Calculated properties

amorphous Ga-Zn oxide (Ga:Zn = 1:5), Zn atom (neighbours O at 1.89, 1.95 and 2.01 Å; H at 1.64 Å; nearest metal Zn at 3.06 Å; 1.64 Å from the defect) at interstitial H (charge -1; as H on metal; nearest metals Zn at 1.6 Å, Zn at 1.8 Å, Zn at 1.9 Å, Zn at 3.3 Å and Zn at 3.4 Å); HSE06 on r2SCAN geometries (remark: such values missed their lab check; a learned potential made the glass; usually not the lowest form at this charge); quadrupole coupling C_Q of ⁶⁷Zn 16.4 MHz; field-gradient asymmetry η 0.82
a-InGaZnO₄, Zn atom (bonded to 5 O; 3.68 Å from the defect) at interstitial H (charge -1; as H on metal; nearest metals In at 1.9 Å, In at 2.2 Å, Ga at 2.6 Å, Ga at 2.6 Å and Zn at 2.8 Å); LAK on r2SCAN geometries (remark: such values missed their lab check; a learned potential made the glass; usually not the lowest form at this charge); quadrupole coupling C_Q of ⁶⁷Zn 43.6 MHz
In-Ga-Zn oxide (amorphous, 2:2:1 metal atomic ratio), Zn atom (bonded to 5 O at 2.02 to 2.24 Å), defect-free, quenched sample 1; LAK on r2SCAN geometries (remark: such values missed their lab check; a learned potential made the glass); quadrupole coupling C_Q of ⁶⁷Zn 10.7 MHz
In-Ga-Zn oxide (amorphous, 5:1:6 metal atomic ratio), Zn atom (bonded to 4 O; to 5 O without the defect; 2.38 Å from the defect) at an O vacancy holding one H (charge +1; as H on metal; the missing O was bonded to 2 In and 2 Zn; nearest metals Zn at 2.0 Å, In at 2.3 Å, Zn at 2.4 Å, In at 2.5 Å and Zn at 2.9 Å); HSE06 on r2SCAN geometries (remark: such values missed their lab check; a learned potential made the glass); quadrupole coupling C_Q of ⁶⁷Zn 47.5 MHz